DFT results

| compound | symmetry | case | functional | result |
|---|---|---|---|---|
| Hf2CN | No. 5 | biaxially strained by +2.25% in the (001) plane | PET-OMAD-S (machine-learned potential) | energy relative to the unstrained cell 17.25 meV/atom; mean in-plane stress, positive in tension 10.21 GPa |
| ZrCo6SiGe5 | No. 187 | under uniaxial strain of +1.5% in the [1-100] direction, other dimensions fixed | PET-OMat-S (machine-learned potential) | energy relative to the unstrained cell 2.506 meV/atom; uniaxial stress, positive in tension 4.068 GPa |
| NaSbSeTe | - | sheet, +1.2% uniaxial strain along a shortest lattice vector | SevenNet-l3i5 (machine-learned potential) | energy relative to the unstrained cell 0.456 meV/atom; uniaxial stress, positive in tension 0.520 N/m |
| MgZn3O4 | P3m1 | +0.5% biaxial strain in the (11-20) plane | MACE-MPA-0 (machine-learned potential) | energy relative to the unstrained cell 0.342 meV/atom; mean in-plane stress, positive in tension 0.893 GPa |